MgRbP (P4/nmm) was studied in LDA (remark: doubtful: the result may owe much to the strain of another method's geometry), where its electron effective mass equals 0.16 m_0.
The (100) surface of LaRhGa3 (I4mm) (8.6 Å film) was studied in PET-OMAD-S (machine-learned potential), where its surface energy γ equals 1.0 J m-2.